DFT results

We ran r2SCAN+rVV10 on C₆H₁₄Cl₃N₂NaO₈ in P1̄, triclinic and found that its n(H 1s) per atom summed over filled states is 0.4, its band center ε_1s − E_VBM of occupied H states is -7.51 eV, its n(Cl 3p) per atom summed over filled states is 5.0 and its band center ε_3p − E_VBM of occupied Cl states is -3.52 eV.
We ran r2SCAN on MgHf₂In in P4/mmm, tetragonal and found that its n(Hf 5d) per atom summed over filled states is 3.2, its DOS-weighted average of E − E_F over occupied Hf 5d states is -1.51 eV, its n(In 5s) per atom summed over filled states is 1.2, its DOS-weighted average of E − E_F over occupied In 5s states is -6.26 eV, its n(In 5p) per atom summed over filled states is 2.8 and its DOS-weighted average of E − E_F over occupied In 5p states is -2.58 eV.